compound & case & functional & remark & overall reaction barrier, maximum energy rise from any state to a subsequent state, including product desorption [eV] \\
\hline
hydroxylated monoclinic HfO2(001), with 7.6 bridging OH per nm² & reaction O-H* + Ta(NMe2)5 → O-Ta(NMe2)4* + HNMe2 (first ligand exchange), 1.06 nm² cell & r²SCAN+rVV10 & this method missed its lab check on barriers; the path ends above the lowest product, and the step's own rise may be far lower & 0.23 \\